| crystal | case | functional | remark | spin-up minus spin-down electron count in the atom's Voronoi cell [electrons] |
|---|---|---|---|---|
| Si | divacancy (V_Si–V_Si), charge -1, spin 1/2, about Cs symmetry, nucleus: Si with 4 Si at 2.36 to 2.40 Å, 4.32 Å from the atom with the most spin, mean of 2 alike | r2SCAN on HSE06 geometries | the ground state is unsure; may not be the lowest state of this charge; may be spin-contaminated; not the lowest state that a search found | 0.041 |